DFT results

With r²SCAN+D3(BJ), we obtain for neutral sulfur on the selenium site (site 2 of 4) in trigonal PtSSe in P3m1, No. 156 (36-atom simulation cell, with respect to the elemental phases) a formation energy of -0.1 eV.

Calculations on a neutral C interstitial in HfAs in R3m (28-atom cell, Hf-rich) with DFT (PBEsol) yield a formation energy of 2.8 eV.

Calculations on neutral iridium on the chromium site (site 2 of 2) in hexagonal CrIr₂ in P-62m, No. 189 (supercell of 27 atoms, under chromium-rich conditions) with MACE-MPA-0 (machine-learned potential) yield a formation energy of 0.7 eV.

Calculations on a neutral missing tellurium atom in tetragonal UBiTe in P4/nmm, No. 129 (24-atom simulation cell, with respect to the elemental phases) with MACE-MPA-0 (machine-learned potential) yield a formation energy of 3.5 eV.

With r²SCAN+D3(BJ)-ATM, we obtain for a neutral missing cadmium atom (site 5 of 6) in orthorhombic ordered CdSe₀.₅Te₀.₅ in Pmm2, No. 25 (24-atom simulation cell, with respect to the elemental phases) (remark: doubtful) a formation energy of 2.9 eV.

Calculations on a neutral missing indium atom (site 2 of 2) in rhombohedral ordered In₀.₆Al₀.₄N in R-3m, No. 166 (40-atom simulation cell, with respect to the elemental phases) with SevenNet-0+D3(BJ) (machine-learned potential) yield a formation energy of 1.5 eV.

With OFR2, we obtain for a neutral germanium interstitial in hexagonal Co₇Ge₂Si₂ in P-6m2, No. 187 (33-atom simulation cell, with respect to the elemental phases) (remark: doubtful: it includes the strain energy of another functional's geometry) a formation energy of -0.7 eV.

With DFT (PBEsol), we obtain for a neutral rubidium interstitial in trigonal RbScFeCl₆ in P312, No. 149 (27-atom simulation cell, with respect to the elemental phases) a formation energy of -1.3 eV.